hexagonal Al3Ir (space group P63/mmc), freestanding 3.1 nm thick membrane with (0001) surface orientation, made, 24 atomic layers, Al termination on both faces, as-cut d12 = 1.32 Å to the mixed Al/Ir subsurface layer
functional: PBEsol on rescaled r2SCAN geometries
largest atomic magnetic moment: 0.12 μB
lowest atomic magnetic moment (negative if opposed to the largest): 0.00 μB
net sum of the atomic magnetic moments (per 32-atom cell): 0.46 μB